First-principles data

sodium hydroxide (space group P21/m), neutral H vacancy defect, H-rich limit by r2SCAN+rVV10 (remark: Another defect let the crystal relax to a form that is 4 meV per atom lower, so the crystal is unstable at 0 K, and these numbers are for the undistorted form) => E_f (unrelaxed) 2.78 eV, variation of the total magnetic moment 1 μ_B
AgZnGaTe3 (space group Cm), interstitial H, in the growth that favours it most by r2SCAN+rVV10 with HSE06 band edges => formation energy with the Fermi level at midgap 1.80 eV
PdP2 (space group C2/c), P migration by the interstitial mechanism, path: the easiest by r2SCAN on a learned potential's paths => migration barrier 0.97 eV
Ca3NbN3 (space group Cmcm), neutral N vacancy defect, 8g (0.2, 0.62, 0.25), nitrogen-rich growth by DFT-r2SCAN => E_f (unrelaxed) 4.14 eV, variation of the total magnetic moment 1 μ_B